DFT results

| compound | space group | theory | result |
|---|---|---|---|
| Y₂Rh₃Si | No. 166 | DFT-PBEsol | logarithmically averaged phonon energy ħω_log 15.5 meV; London magnetic penetration depth of the defect-free crystal 53 nm; superconducting coherence length in the clean limit 786 nm; electron–phonon coupling constant times mean square phonon energy 163 meV² |
| Ti₂TaO | No. 166 | DFT-PBEsol | logarithmically averaged phonon energy ħω_log 17.0 meV; London magnetic penetration depth of the defect-free crystal 63 nm; superconducting coherence length in the clean limit 287 nm; superconducting gap anisotropy on the Fermi surface 38 %; electron–phonon coupling constant times mean square phonon energy 367 meV² |
| RaAc₃ | No. 221 | DFT-PBEsol | logarithmically averaged phonon energy ħω_log 5.8 meV; London magnetic penetration depth of the defect-free crystal 63 nm; superconducting coherence length in the clean limit 48 nm; superconducting gap anisotropy on the Fermi surface 24 %; electron–phonon coupling constant times mean square phonon energy 44 meV² |
| tetragonal tin monophosphide | - | DFT-PBEsol | logarithmically averaged phonon energy ħω_log 17.1 meV; electron–phonon coupling constant times mean square phonon energy 177 meV² |
| LiTi2Mo | Fm-3m | DFT-PBEsol | logarithmically averaged phonon energy ħω_log 17.8 meV; London magnetic penetration depth of the defect-free crystal 53 nm; superconducting coherence length in the clean limit 764 nm; electron–phonon coupling constant times mean square phonon energy 219 meV² |
| CaRhSi₂ | No. 63 | DFT-PBEsol | logarithmically averaged phonon energy ħω_log 11.3 meV; London magnetic penetration depth of the defect-free crystal 51 nm; superconducting coherence length in the clean limit 116 nm; superconducting gap anisotropy on the Fermi surface 61 %; electron–phonon coupling constant times mean square phonon energy 272 meV² |
| copper(II) selenide | No. 216 | DFT-PBEsol | logarithmically averaged phonon energy ħω_log 8.5 meV; London magnetic penetration depth of the defect-free crystal 43 nm; superconducting coherence length in the clean limit 322 nm; superconducting gap anisotropy on the Fermi surface 34 %; electron–phonon coupling constant times mean square phonon energy 120 meV² |
| BaPt2 | Fd-3m | DFT-PBEsol | logarithmically averaged phonon energy ħω_log 9.8 meV; electron–phonon coupling constant times mean square phonon energy 40 meV² |
| Sc₃BSb | No. 221 | DFT-PBEsol | logarithmically averaged phonon energy ħω_log 22.3 meV; electron–phonon coupling constant times mean square phonon energy 194 meV² |
| RaAu | No. 221 | DFT-PBEsol | logarithmically averaged phonon energy ħω_log 5.3 meV; London magnetic penetration depth of the defect-free crystal 45 nm; superconducting coherence length in the clean limit 630 nm; electron–phonon coupling constant times mean square phonon energy 21 meV² |
| CdIn₃Sb₄ | No. 215 | DFT-PBEsol | logarithmically averaged phonon energy ħω_log 6.8 meV; electron–phonon coupling constant times mean square phonon energy 48 meV² |
| Na₃Ra₅Pt | No. 107 | DFT-PBEsol | logarithmically averaged phonon energy ħω_log 4.6 meV; electron–phonon coupling constant times mean square phonon energy 9 meV² |